Calculated properties

formula, functional, remark, thermochemical threshold E_th(0 K) [eV]
gas-phase dissociative ionization e⁻ + Hf(NMe2)2(OEt) → Hf(NMe2)(OEt) + NMe2⁺ (rearranged) + 2 e⁻, r²SCAN-D4//ωB97X-D3(BJ), not checked against measurements, 9.95